Computed values

formula, case, method, remark, lattice thermal conductivity reduction at 300 K [%], additional thermal resistivity at 300 K [m K/kW]
4H-silicon carbide, "point defect Na_Si, polytype 4H, quasicubic silicon site, charge-neutral with 3 unpaired electrons, 1×10^20 defects per cm³, mean over all directions", HSE06 (partly with r2SCAN force constants) + T-matrix and Boltzmann transport, "the same calculation in r2SCAN missed its lab check; leaves out scattering by the defect's spin or reorientation; the change in the bonds probably reaches beyond the atoms calculated; from a small supercell, whose images affect the defect strongly", 61, 3.3